{"compound": "AlCa2Rh", "space_group": "R3m, No. 160", "method": "PET-OMAD-S (machine-learned potential)", "C44 [GPa]": 9.41, "Poisson's ratio (Voigt–Reuss–Hill average)": 0.331, "polycrystalline longitudinal elastic wave velocity vl [km s⁻¹]": 3.940, "transverse wave speed cT in a polycrystalline solid [km s⁻¹]": 1.980, "elastic Debye temperature θD [K]": 216.7}
{"compound": "Co3Ni4V", "space_group": "I4/mmm, No. 139", "method": "MACE-MPA-0 (machine-learned potential)", "C44 [GPa]": 144.3, "Poisson's ratio (Voigt–Reuss–Hill average)": 0.278, "polycrystalline longitudinal elastic wave velocity vl [km s⁻¹]": 6.743, "transverse wave speed cT in a polycrystalline solid [km s⁻¹]": 3.740, "elastic Debye temperature θD [K]": 555.7}
{"compound": "C3HfNb2", "space_group": "P-3m1, No. 164", "method": "MACE-MPA-0 (machine-learned potential)", "C44 [GPa]": 206.8, "Poisson's ratio (Voigt–Reuss–Hill average)": 0.252, "polycrystalline longitudinal elastic wave velocity vl [km s⁻¹]": 7.673, "transverse wave speed cT in a polycrystalline solid [km s⁻¹]": 4.417, "elastic Debye temperature θD [K]": 642.6}
{"compound": "Ag2Pt7", "space_group": "P-31m, No. 162", "method": "PET-MAD-S 1.6 (machine-learned potential)", "C44 [GPa]": 29.90, "Poisson's ratio (Voigt–Reuss–Hill average)": 0.384, "polycrystalline longitudinal elastic wave velocity vl [km s⁻¹]": 3.769, "transverse wave speed cT in a polycrystalline solid [km s⁻¹]": 1.636, "elastic Debye temperature θD [K]": 219.4}
{"compound": "In3Mg3NiRh2", "space_group": "P-62m, No. 189", "method": "DFT-PBEsol", "C44 [GPa]": 42.68, "Poisson's ratio (Voigt–Reuss–Hill average)": 0.329, "polycrystalline longitudinal elastic wave velocity vl [km s⁻¹]": 4.512, "transverse wave speed cT in a polycrystalline solid [km s⁻¹]": 2.276, "elastic Debye temperature θD [K]": 294.6}
{"compound": "Ga2InLa4", "space_group": "R-3m, No. 166", "method": "PET-OMat-S (machine-learned potential)", "C44 [GPa]": 14.62, "Poisson's ratio (Voigt–Reuss–Hill average)": 0.384, "polycrystalline longitudinal elastic wave velocity vl [km s⁻¹]": 2.930, "transverse wave speed cT in a polycrystalline solid [km s⁻¹]": 1.274, "elastic Debye temperature θD [K]": 137.2}
{"compound": "Fr2RbSb", "space_group": "P6_3/mmc, No. 194", "method": "PET-MAD-S 1.6 (machine-learned potential)", "C44 [GPa]": 4.48, "Poisson's ratio (Voigt–Reuss–Hill average)": 0.321, "polycrystalline longitudinal elastic wave velocity vl [km s⁻¹]": 1.957, "transverse wave speed cT in a polycrystalline solid [km s⁻¹]": 1.005, "elastic Debye temperature θD [K]": 89.05}
{"compound": "MnFe6PtNi2", "space_group": "P4mm", "method": "SevenNet-0 (machine-learned potential)", "C44 [GPa]": 92.49, "Poisson's ratio (Voigt–Reuss–Hill average)": 0.332}
{"compound": "Co3GeHf2", "space_group": "P6_3/mmc, No. 194", "method": "MACE-MPA-0 (machine-learned potential)", "C44 [GPa]": 51.77, "Poisson's ratio (Voigt–Reuss–Hill average)": 0.320, "polycrystalline longitudinal elastic wave velocity vl [km s⁻¹]": 4.802, "transverse wave speed cT in a polycrystalline solid [km s⁻¹]": 2.469, "elastic Debye temperature θD [K]": 340.9}
{"compound": "Y3CuAl3Si2", "space_group": "P-62m", "method": "PET-OMAD-S (machine-learned potential)", "C44 [GPa]": 78.68, "Poisson's ratio (Voigt–Reuss–Hill average)": 0.240, "polycrystalline longitudinal elastic wave velocity vl [km s⁻¹]": 5.886, "transverse wave speed cT in a polycrystalline solid [km s⁻¹]": 3.444, "elastic Debye temperature θD [K]": 428.8}
{"compound": "O11PbTa2V2", "space_group": "R-3m, No. 166", "method": "SevenNet-l3i5 (machine-learned potential)", "C44 [GPa]": 30.29, "Poisson's ratio (Voigt–Reuss–Hill average)": 0.329, "polycrystalline longitudinal elastic wave velocity vl [km s⁻¹]": 4.949, "transverse wave speed cT in a polycrystalline solid [km s⁻¹]": 2.500, "elastic Debye temperature θD [K]": 332.6}
{"compound": "CrIr4", "space_group": "I4/m", "method": "MACE-MPA-0 (machine-learned potential)", "C44 [GPa]": 238.7, "Poisson's ratio (Voigt–Reuss–Hill average)": 0.261, "polycrystalline longitudinal elastic wave velocity vl [km s⁻¹]": 5.735, "transverse wave speed cT in a polycrystalline solid [km s⁻¹]": 3.263, "elastic Debye temperature θD [K]": 447.3}
{"compound": "AsP6Sb", "space_group": "R3, No. 146", "method": "DFT-HSE06", "C44 [GPa]": 39.64, "excess enthalpy over a mechanical mixture of R3 AsP3 and R3 SbP3 [meV atom⁻¹]": 9.903, "Poisson's ratio (Voigt–Reuss–Hill average)": 0.266, "polycrystalline longitudinal elastic wave velocity vl [km s⁻¹]": 4.307, "transverse wave speed cT in a polycrystalline solid [km s⁻¹]": 2.432, "elastic Debye temperature θD [K]": 289.4}
{"compound": "ordered Hf0.5Zr0.25Ti0.25N", "space_group": "R-3m, No. 166", "method": "PET-MAD-S 1.6 (machine-learned potential)", "C44 [GPa]": 178.1, "Poisson's ratio (Voigt–Reuss–Hill average)": 0.246, "polycrystalline longitudinal elastic wave velocity vl [km s⁻¹]": 6.307, "transverse wave speed cT in a polycrystalline solid [km s⁻¹]": 3.659, "elastic Debye temperature θD [K]": 539.4}
{"compound": "Bi5S4SbTe5", "space_group": "P3m1, No. 156", "method": "PET-OMat-S+D3(BJ) (machine-learned potential)", "C44 [GPa]": 21.54, "Poisson's ratio (Voigt–Reuss–Hill average)": 0.297}
{"compound": "Ag8Ti", "space_group": "I4/mmm, No. 139", "method": "PET-OMat-S (machine-learned potential)", "C44 [GPa]": 39.45, "highest zone-center phonon frequency of the computed cell [cm-1]": 188.8, "Poisson's ratio (Voigt–Reuss–Hill average)": 0.370, "polycrystalline longitudinal elastic wave velocity vl [km s⁻¹]": 3.619, "transverse wave speed cT in a polycrystalline solid [km s⁻¹]": 1.642, "elastic Debye temperature θD [K]": 211.1}
{"compound": "BaAu2Ga2", "space_group": "I4/mmm", "method": "PET-OMat-S (machine-learned potential)", "C44 [GPa]": 23.56, "Poisson's ratio (Voigt–Reuss–Hill average)": 0.370, "polycrystalline longitudinal elastic wave velocity vl [km s⁻¹]": 2.881, "transverse wave speed cT in a polycrystalline solid [km s⁻¹]": 1.309, "elastic Debye temperature θD [K]": 152.4}
{"compound": "N8Nb3Ta4Zr", "space_group": "P3m1, No. 156", "method": "DFT-PBEsol", "C44 [GPa]": 201.7, "Poisson's ratio (Voigt–Reuss–Hill average)": 0.248}
{"compound": "ScTi3In3", "space_group": "P63/m", "method": "MACE-MPA-0 (machine-learned potential)", "C44 [GPa]": 25.85, "Poisson's ratio (Voigt–Reuss–Hill average)": 0.338, "polycrystalline longitudinal elastic wave velocity vl [km s⁻¹]": 4.395, "transverse wave speed cT in a polycrystalline solid [km s⁻¹]": 2.175, "elastic Debye temperature θD [K]": 267.5}
{"compound": "scheelite-type MoO4Pb", "method": "DFT-PBEsol", "C44 [GPa]": 25.86, "Poisson's ratio (Voigt–Reuss–Hill average)": 0.343, "polycrystalline longitudinal elastic wave velocity vl [km s⁻¹]": 3.976, "transverse wave speed cT in a polycrystalline solid [km s⁻¹]": 1.945, "elastic Debye temperature θD [K]": 266.0, "expt.": "C44 26.4 GPa (single crystal, 293 K), Poisson's ratio 0.348 (298 K, Hill average from single-crystal elastic constants, ultrasonic pulse), longitudinal speed of sound 3.75 km/s, transverse speed of sound 1.899 km/s (298 K, Hill average from single-crystal elastic constants, ultrasonic pulse), Debye temperature 190 K (scheelite, from elastic constants)"}
{"compound": "BrCl4Cs2HfI", "space_group": "I4mm, No. 107", "method": "PET-OMat-S+D3(BJ) (machine-learned potential)", "C44 [GPa]": 8.02, "highest zone-center phonon frequency of the computed cell [cm-1]": 302.2, "excess enthalpy over a mechanical mixture of I4mm Cs2HfBr5I and I4mm Cs2HfCl5I [meV atom⁻¹]": -1.808, "Poisson's ratio (Voigt–Reuss–Hill average)": 0.288, "polycrystalline longitudinal elastic wave velocity vl [km s⁻¹]": 2.162, "transverse wave speed cT in a polycrystalline solid [km s⁻¹]": 1.180}
{"compound": "Co3Cu2Al2", "space_group": "R3m", "method": "EAM (force field)", "C44 [GPa]": 33.59, "Poisson's ratio (Voigt–Reuss–Hill average)": 0.325, "polycrystalline longitudinal elastic wave velocity vl [km s⁻¹]": 4.532, "transverse wave speed cT in a polycrystalline solid [km s⁻¹]": 2.306, "elastic Debye temperature θD [K]": 329.5}
{"compound": "Ga4Ir5Nb", "space_group": "P4/mmm, No. 123", "method": "SevenNet-l3i5 (machine-learned potential)", "C44 [GPa]": 30.20, "Poisson's ratio (Voigt–Reuss–Hill average)": 0.415, "polycrystalline longitudinal elastic wave velocity vl [km s⁻¹]": 4.381, "transverse wave speed cT in a polycrystalline solid [km s⁻¹]": 1.668, "elastic Debye temperature θD [K]": 229.3}
{"compound": "RhTaZr2", "space_group": "P4/mmm, No. 123", "method": "PET-OMAD-S (machine-learned potential)", "C44 [GPa]": 54.47, "Poisson's ratio (Voigt–Reuss–Hill average)": 0.371, "polycrystalline longitudinal elastic wave velocity vl [km s⁻¹]": 4.310, "transverse wave speed cT in a polycrystalline solid [km s⁻¹]": 1.949, "elastic Debye temperature θD [K]": 248.0}
{"compound": "BaMg3La2", "space_group": "P4/mmm", "method": "PET-MAD-S 1.6 (machine-learned potential)", "C44 [GPa]": 23.39, "Poisson's ratio (Voigt–Reuss–Hill average)": 0.267, "polycrystalline longitudinal elastic wave velocity vl [km s⁻¹]": 3.357, "transverse wave speed cT in a polycrystalline solid [km s⁻¹]": 1.894, "elastic Debye temperature θD [K]": 192.6}
{"compound": "GaHf2Ni2", "space_group": "P4/mbm, No. 127", "method": "SevenNet-0 (machine-learned potential)", "C44 [GPa]": 35.50, "Poisson's ratio (Voigt–Reuss–Hill average)": 0.419, "polycrystalline longitudinal elastic wave velocity vl [km s⁻¹]": 4.093, "transverse wave speed cT in a polycrystalline solid [km s⁻¹]": 1.526, "elastic Debye temperature θD [K]": 205.2}
{"compound": "ordered Mg0.5Zn0.5La", "space_group": "Fm-3m, No. 225", "method": "DFT-PBEsol", "C44 [GPa]": 39.04, "Poisson's ratio (Voigt–Reuss–Hill average)": 0.272, "polycrystalline longitudinal elastic wave velocity vl [km s⁻¹]": 3.638, "transverse wave speed cT in a polycrystalline solid [km s⁻¹]": 2.036, "elastic Debye temperature θD [K]": 224.3}
{"compound": "Mg2Sc2Zr", "space_group": "I4/mmm", "method": "PET-OMAD-S (machine-learned potential)", "C44 [GPa]": 42.50, "Poisson's ratio (Voigt–Reuss–Hill average)": 0.272, "polycrystalline longitudinal elastic wave velocity vl [km s⁻¹]": 4.886, "transverse wave speed cT in a polycrystalline solid [km s⁻¹]": 2.733, "elastic Debye temperature θD [K]": 319.6}
{"compound": "Mg2AgAlSe4", "space_group": "I-42m", "method": "MACE-MPA-0 (machine-learned potential)", "C44 [GPa]": 23.41, "Poisson's ratio (Voigt–Reuss–Hill average)": 0.342, "polycrystalline longitudinal elastic wave velocity vl [km s⁻¹]": 4.234, "transverse wave speed cT in a polycrystalline solid [km s⁻¹]": 2.075, "elastic Debye temperature θD [K]": 233.7}
{"compound": "PtAg2Cu3", "space_group": "R3m", "method": "EAM (force field)", "C44 [GPa]": 31.91, "Poisson's ratio (Voigt–Reuss–Hill average)": 0.368, "polycrystalline longitudinal elastic wave velocity vl [km s⁻¹]": 3.984, "transverse wave speed cT in a polycrystalline solid [km s⁻¹]": 1.821, "elastic Debye temperature θD [K]": 252.4}
{"compound": "Br2H6SSe", "space_group": "R3m, No. 160", "method": "PET-MAD-S 1.6+D3(BJ) (machine-learned potential)", "remark": "doubtful: it relaxed to a cell whose proportions differ from the given one's by over 8%", "C44 [GPa]": 8.90, "highest zone-center phonon frequency of the computed cell [cm-1]": 2217, "excess enthalpy over a mechanical mixture of R3m H3SBr and R3m H3SeBr [meV atom⁻¹]": 0.678, "Poisson's ratio (Voigt–Reuss–Hill average)": 0.315}
{"compound": "Sc2Ir3Ga", "space_group": "P-3m1", "method": "PET-MAD-S 1.6 (machine-learned potential)", "C44 [GPa]": 75.47, "Poisson's ratio (Voigt–Reuss–Hill average)": 0.305, "polycrystalline longitudinal elastic wave velocity vl [km s⁻¹]": 4.788, "transverse wave speed cT in a polycrystalline solid [km s⁻¹]": 2.534, "elastic Debye temperature θD [K]": 337.6}